formula & symmetry & system & method & remark & share of the equilibrium shape on {001} [%] \\
\hline
Pt8Zr & I4/mmm & - & r2SCAN & - & 2.6 \\
GeOY & P4/nmm & - & r2SCAN & - & 8.1 \\
chalcopyrite AgGaTe2 & - & - & r2SCAN+rVV10 & - & 0.0 \\
Al8Sn & I4/mmm & - & r2SCAN & - & 2.2 \\
chalcopyrite CuInS2 & I-42d & - & r2SCAN+rVV10 & - & 0.4 \\
chalcopyrite CdSb2Sn & - & - & r2SCAN+rVV10 & - & 0.0 \\
K3NbO8 & I-42m & - & r2SCAN+rVV10 & - & 7.8 \\
HPd4 & Pm-3m & - & r2SCAN & with most of the surface rearranged & 5.5 \\
ordered InSb0.5As0.5 & P-4m2 & - & r2SCAN+rVV10 & - & 1 \\
Ruddlesden-Popper Fe2O7Sr3 & - & - & r2SCAN & - & 44.1 \\
TiCd & P4/nmm & - & r2SCAN & - & 27.7 \\
CdGeBi2 & I-42d & - & r2SCAN+rVV10 & with most of the surface rearranged & 0.0 \\
AlO4Sr2 & I4/mmm & - & r2SCAN & with most of the surface rearranged & 35.2 \\
CoZn3 & I4/mmm & - & r2SCAN & - & 6 \\
CdHf & P4/nmm & - & r2SCAN & - & 24.3 \\
Nb5P4Pd4 & I4/m & - & r2SCAN & - & 2.8 \\
Ba2CuO4Sc & P4/mmm & face: (0 0 1) & r2SCAN+U & - & 0.0 \\
ordered Mg0.4Zn0.6Se & I-4m2 & - & r2SCAN+rVV10 & - & 3.2 \\
CaHf3N4 & R-3m & face: (0 0 1) & r2SCAN & - & 7 \\
ordered Mg0.5Cd0.5SnP2 & I-4 & - & r2SCAN+rVV10 & - & 2.7 \\
Ag2BeSiS4 & I-4 & - & r2SCAN+rVV10 & - & 1 \\
Nb3P & P4_2/n & - & r2SCAN & - & 2.7 \\
AgBa2Cl2O2 & I4/mmm & - & r2SCAN+rVV10 & - & 51.7 \\
SeZr3 & P4_2/n & - & r2SCAN & - & 4.1 \\
ordered Sn0.75Ge0.25 & P-4m2 & - & r2SCAN & - & 4 \\
Al8Si & I4/mmm & - & r2SCAN & - & 2.4 \\
As2HgSn & P-4m2 & - & r2SCAN+rVV10 & - & 41.9 \\
La2OSc2 & P4/mmm & - & r2SCAN+rVV10 & - & 12.6 \\
BCd2CuSe4 & I-42m & - & r2SCAN+rVV10 & - & 0.0 \\
PbTe2 & I4/mcm & face: (0 0 1) & r2SCAN & - & 0.0 \\
permingeatite (Cu3SbSe4) & - & - & r2SCAN+rVV10 & - & 2.5 \\
CeScSi & I4/mmm & - & r2SCAN+rVV10 & - & 20.6 \\